formula & method & remark & result \\
\hline
single Si atom interacting with a perfect free-standing graphene monolayer & transition-state theory on RPBE-D3(0) on r2SCAN+rVV10 geometries & not checked against measurements; bonds of the sheet break open; the atom probably desorbs more easily than it passes; assumes that the spin changes freely; rough, by a factor of ten or more; no tunnelling & common logarithm of the rate per second of passage over the barrier through the sheet, from where it lands, at 25 °C -90.8; common logarithm of the rate per second of passage over the barrier through the sheet, from where it lands, at 400 °C -33.8 \\
one He atom on free-standing monolayer 1H-MoS2 with a vacancy of one Mo and three of its S neighbours (cut from the upper face) & transition-state theory on r2SCAN+rVV10 & not checked against measurements; the defect has reconstructed, with an atom moved to another site; rough, by a factor of ten or more; no tunnelling & per-pore rate of crossing the membrane barrier as log₁₀(r/s⁻¹), from the free gas at 25 °C and 1 bar -28.5; per-pore permeation prefactor as log₁₀(A/s⁻¹), from the free gas at 25 °C and 1 bar 6.0; per-pore rate of crossing the membrane barrier as log₁₀(r/s⁻¹), from the free gas at 400 °C and 1 bar -8.9; per-pore permeation prefactor as log₁₀(A/s⁻¹), from the free gas at 400 °C and 1 bar 6.4 \\
one Br atom on free-standing graphene with a six-atom hole (one ring) whose 6 rim atoms each carry one H & transition-state theory on RPBE-D3(0) on r2SCAN+rVV10 geometries & not checked against measurements; the atom probably desorbs more easily than it passes; rough, by a factor of ten or more; no tunnelling & common logarithm of the rate per second of passage over the barrier through the sheet, from where it lands, at 25 °C -26.6; common logarithm of the rate per second of passage over the barrier through the sheet, from where it lands, at 400 °C -5.4 \\